## MgHf4N5 (I4/m), +1.5% uniaxial strain along [001], other dimensions held
DFT (r2SCAN) results
remark: doubtful
energy difference ΔE with respect to the unstrained lattice: 4.187 meV atom⁻¹

## Co9Cu5 (Amm2), +2.4% biaxial strain in the (001) plane
SevenNet-0 (machine-learned potential) results
energy difference ΔE with respect to the unstrained lattice: 7.301 meV atom⁻¹
average in-plane stress (tensile positive): 4.181 GPa

## Ga7AlSe5S3 (P3m1), +2.25% biaxial strain in the (0001) plane
r²SCAN+D3(BJ) results
energy difference ΔE with respect to the unstrained lattice: 9.050 meV atom⁻¹
average in-plane stress (tensile positive): 2.763 GPa

## Rb2KAg3Sb2 (R-3m), +1% biaxial strain in the (10-10) plane
PET-OMat-S (machine-learned potential) results
energy difference ΔE with respect to the unstrained lattice: 0.408 meV atom⁻¹
average in-plane stress (tensile positive): 0.193 GPa

## FeCu3C6N6 (P-31m), -0.5% biaxial strain in the (11-20) plane
PET-OMat-S (machine-learned potential) results
energy difference ΔE with respect to the unstrained lattice: 0.142 meV atom⁻¹
average in-plane stress (tensile positive): -0.250 GPa

## Ag2HgSnSTe3 (Cm), +0.8% biaxial strain in the (010) plane
PET-OMat-S (machine-learned potential) results
energy difference ΔE with respect to the unstrained lattice: 0.784 meV atom⁻¹
average in-plane stress (tensile positive): 0.479 GPa

## VMoNi8 (P4/m), +1.6% uniaxial strain along [100]
PET-OMat-S (machine-learned potential) results
energy difference ΔE with respect to the unstrained lattice: 1.476 meV atom⁻¹
longitudinal stress in uniaxial tension (+) or compression (−): 2.644 GPa

## Y2Ga2Se (R-3m), +1.5% biaxial strain in the (0001) plane
PET-MAD-S 1.6 (machine-learned potential) results
energy difference ΔE with respect to the unstrained lattice: 4.845 meV atom⁻¹
average in-plane stress (tensile positive): 2.192 GPa

## Co4NiCu3 (R-3m), -0.5% biaxial strain in the (10-10) plane
EAM (force field) results
energy difference ΔE with respect to the unstrained lattice: 0.490 meV atom⁻¹
average in-plane stress (tensile positive): -1.393 GPa

## Ga4N2PAs (Cm), +1.12% shear strain between [010] and [100]
PET-OMat-S (machine-learned potential) results
energy difference ΔE with respect to the unstrained lattice: 0.348 meV atom⁻¹
shear stress: 0.551 GPa

## YAlCl6 (C2), +2% biaxial strain in the (001) plane, other dimensions held
PET-OMat-S+D3(BJ) (machine-learned potential) results
energy difference ΔE with respect to the unstrained lattice: 4.015 meV atom⁻¹
average in-plane stress (tensile positive): 1.197 GPa

## chalcopyrite CuGaS2, +1.5% uniaxial strain along [100]
PET-OMat-S (machine-learned potential) results
energy difference ΔE with respect to the unstrained lattice: 0.844 meV atom⁻¹
longitudinal stress in uniaxial tension (+) or compression (−): 0.940 GPa